monoclinic NiCo$_{6}$Ru [Pm], uniaxial strain ∥ [001]: -1.5%
functional: MACE-MPA-0 (machine-learned potential)
energy relative to the unstrained structure: 2.796 meV atom⁻¹
stress along the uniaxial loading direction (positive for tension): -5.283 GPa

V2Te3 [R-3], +1% biaxial strain in the (0001) plane
functional: PET-OMat-S (machine-learned potential)
energy relative to the unstrained structure: 1.131 meV atom⁻¹
mean in-plane stress σ$_{∥}$ (positive = tensile): 0.725 GPa

hexagonal Rb$_{3}$Cl$_{2}$Br [P$\bar{6}$m2], uniaxial strain ∥ [0001]: -1.2%
functional: DFT (PBE)
energy relative to the unstrained structure: 0.498 meV atom⁻¹
stress along the uniaxial loading direction (positive for tension): -0.307 GPa

triclinic Na$_{4}$TeO$_{5}$ [P$\bar{1}$], under biaxial strain of +1.2% in the (001) plane
functional: MACE-MPA-0 (machine-learned potential)
energy relative to the unstrained structure: 1.204 meV atom⁻¹
mean in-plane stress σ$_{∥}$ (positive = tensile): 1.191 GPa

tetragonal WCaBa$_{2}$S$_{6}$ [I4/m], (001) in-plane biaxial strain of -3%, no out-of-plane cell relaxation
functional: DFT (PBE)
energy relative to the unstrained structure: 18.21 meV atom⁻¹
mean in-plane stress σ$_{∥}$ (positive = tensile): -4.124 GPa

tetragonal Cu$_{8}$PdMg$_{3}$ [P$\bar{4}$m2], strained +2.25% in shear between [100] and [001]
functional: DFT (PBEsol)
remark: doubtful
energy relative to the unstrained structure: 1.288 meV atom⁻¹

orthorhombic In$_{2}$NAs [Pmn2$_{1}$], under biaxial strain of +2.4% in the (001) plane
functional: PW91
remark: doubtful
energy relative to the unstrained structure: 9.352 meV atom⁻¹

rhombohedral ordered Zn$_{0.5}$Cd$_{0.5}$Se$_{0.25}$Te$_{0.75}$ [R3m], under biaxial strain of -2.4% in the (0001) plane
functional: Stillinger-Weber (force field)
energy relative to the unstrained structure: 9.684 meV atom⁻¹
mean in-plane stress σ$_{∥}$ (positive = tensile): -2.193 GPa

tetragonal Ni$_{6}$PtFe [P4/mmm], strained +2.25% in shear between [100] and [001]
functional: PET-OMat-S (machine-learned potential)
energy relative to the unstrained structure: 2.200 meV atom⁻¹
τ: 2.715 GPa

trigonal PdNa$_{2}$C$_{2}$ [P$\bar{3}$m1], under biaxial strain of +1% in the (0001) plane
functional: DFT (PBEsol)
energy relative to the unstrained structure: 0.643 meV atom⁻¹
mean in-plane stress σ$_{∥}$ (positive = tensile): 0.633 GPa

orthorhombic ordered SrZr$_{0.25}$Ti$_{0.75}$O$_{3}$ [Pmmm], (010) in-plane biaxial strain of +1%, no out-of-plane cell relaxation
functional: DFT (r2SCAN)
energy relative to the unstrained structure: 2.980 meV atom⁻¹
mean in-plane stress σ$_{∥}$ (positive = tensile): 4.129 GPa

monoclinic ordered Ge$_{0.125}$Si$_{0.875}$ [C2/m], under biaxial strain of +0.75% in the (010) plane
functional: DFT (PBEsol)
energy relative to the unstrained structure: 1.407 meV atom⁻¹
mean in-plane stress σ$_{∥}$ (positive = tensile): 1.477 GPa

rhombohedral AuPd [R$\bar{3}$m], +2.4% axial strain along [1$\bar{1}$00] at fixed cross-section
functional: EAM (force field)
energy relative to the unstrained structure: 6.158 meV atom⁻¹
stress along the uniaxial loading direction (positive for tension): 4.988 GPa

CsKSiF6 [F-43m], -0.75% uniaxial strain along [110]
functional: PET-OMAD-S (machine-learned potential)
energy relative to the unstrained structure: 0.048 meV atom⁻¹
stress along the uniaxial loading direction (positive for tension): -0.119 GPa

V2CSi [R-3m], +2.25% biaxial strain in the (0001) plane, other dimensions held
functional: SevenNet-l3i5 (machine-learned potential)
energy relative to the unstrained structure: 14.06 meV atom⁻¹
mean in-plane stress σ$_{∥}$ (positive = tensile): 8.355 GPa

zinc-blende BeS [F-43m], -1.5% uniaxial strain along [001]
functional: DFT (r2SCAN)
energy relative to the unstrained structure: 1.320 meV atom⁻¹
stress along the uniaxial loading direction (positive for tension): -1.876 GPa

monoclinic ordered Sc$_{0.5}$Al$_{0.5}$N [C2/m], under biaxial strain of +0.8% in the (010) plane
functional: CHGNet 0.3.0 (machine-learned potential)
energy relative to the unstrained structure: 1.486 meV atom⁻¹
mean in-plane stress σ$_{∥}$ (positive = tensile): 2.889 GPa

Sn2GeSi5 [Pm], +4.5% biaxial strain in the (100) plane, other dimensions held
functional: DFT (PBEsol)
energy relative to the unstrained structure: 47.36 meV atom⁻¹
mean in-plane stress σ$_{∥}$ (positive = tensile): 6.133 GPa

Al2SnO5 [P-1], -0.8% biaxial strain in the (001) plane
functional: SevenNet-l3i5 (machine-learned potential)
energy relative to the unstrained structure: 0.944 meV atom⁻¹
mean in-plane stress σ$_{∥}$ (positive = tensile): -1.737 GPa

tetragonal TiCaBaO$_{4}$ [I4mm], under biaxial strain of +0.8% in the (100) plane
functional: DFT (PBEsol)
energy relative to the unstrained structure: 0.996 meV atom⁻¹
mean in-plane stress σ$_{∥}$ (positive = tensile): 1.649 GPa

tetragonal ordered CdS$_{0.5}$Se$_{0.5}$ [P$\bar{4}$m2], under biaxial strain of +1.5% in the (110) plane
functional: MACE-MPA-0 (machine-learned potential)
energy relative to the unstrained structure: 1.325 meV atom⁻¹
mean in-plane stress σ$_{∥}$ (positive = tensile): 0.496 GPa

monoclinic ordered CoAuIn$_{1.5}$Al$_{1.5}$ [Pm], under biaxial strain of -2.4% in the (001) plane
functional: MACE-MPA-0 (machine-learned potential)
energy relative to the unstrained structure: 10.56 meV atom⁻¹
mean in-plane stress σ$_{∥}$ (positive = tensile): -3.903 GPa

orthorhombic CoFeB$_{2}$ [Pmn2$_{1}$], under biaxial strain of +1.5% in the (010) plane
functional: MACE-MPA-0 (machine-learned potential)
energy relative to the unstrained structure: 4.910 meV atom⁻¹
mean in-plane stress σ$_{∥}$ (positive = tensile): 6.658 GPa

monoclinic ordered Cd$_{0.5}$Hg$_{0.5}$S$_{0.25}$Te$_{0.75}$ [Pm], under biaxial strain of +2.4% in the (100) plane
functional: PW91
energy relative to the unstrained structure: 4.137 meV atom⁻¹
mean in-plane stress σ$_{∥}$ (positive = tensile): 0.800 GPa

rhombohedral ordered AlP$_{0.5}$As$_{0.5}$ [R3m], under biaxial strain of +1.2% in the (0001) plane
functional: PET-MAD-S 1.6 (machine-learned potential)
energy relative to the unstrained structure: 3.079 meV atom⁻¹
mean in-plane stress σ$_{∥}$ (positive = tensile): 1.894 GPa

BiSnSbTe$_{4}$, ultrathin sheet, uniaxial ΔL/L$_{0}$ = +2% along the in-plane direction orthogonal to a shortest lattice vector
functional: PET-OMat-S (machine-learned potential)
energy relative to the unstrained structure: 1.581 meV atom⁻¹
uniaxial stress as force per unit width (positive for tension): 1.054 N/m

monoclinic calcium zirconium trioxide [Cm], under biaxial strain of -0.8% in the (010) plane
functional: MACE-MPA-0 (machine-learned potential)
energy relative to the unstrained structure: 0.865 meV atom⁻¹
mean in-plane stress σ$_{∥}$ (positive = tensile): -1.327 GPa

monoclinic ordered Zr$_{0.25}$Ti$_{0.75}$O$_{2}$ [Cm], under biaxial strain of +3% in the (010) plane
functional: rigid-ion Morse (force field)
energy relative to the unstrained structure: 21.34 meV atom⁻¹
mean in-plane stress σ$_{∥}$ (positive = tensile): 8.527 GPa

trigonal ordered Ga$_{0.5}$Al$_{0.5}$Sb$_{0.75}$P$_{0.25}$ [P3m1], (0001) in-plane biaxial strain of +3%, no out-of-plane cell relaxation
functional: TPSS
remark: doubtful: it includes the strain energy of another functional's geometry
energy relative to the unstrained structure: 7.996 meV atom⁻¹

Ruddlesden-Popper Mo$_{2}$Sr$_{3}$O$_{7}$ [I4/mmm], (001) in-plane biaxial strain of +2%, no out-of-plane cell relaxation
functional: DFT (PBE)
remark: doubtful
energy relative to the unstrained structure: 10.45 meV atom⁻¹

orthorhombic vanadium(IV) oxide [Pmc2$_{1}$], under biaxial strain of +1.5% in the (001) plane
functional: PET-OMat-S (machine-learned potential)
remark: not the ground state
energy relative to the unstrained structure: 4.232 meV atom⁻¹
mean in-plane stress σ$_{∥}$ (positive = tensile): 3.872 GPa

rhombohedral ordered Cd$_{0.5}$Zn$_{0.5}$S [R3m], under biaxial strain of -3% in the (0001) plane
functional: DFT (PBE)
energy relative to the unstrained structure: 15.11 meV atom⁻¹
mean in-plane stress σ$_{∥}$ (positive = tensile): -3.489 GPa